Compound; Symmetry; Theory; Mean atomic volume [Å³/atom]
BiFe4SbO9; Pmc2_1, orthorhombic; r²SCAN+U; 13.5
Ac2FeAlO6; R-3; r²SCAN+U; 12.1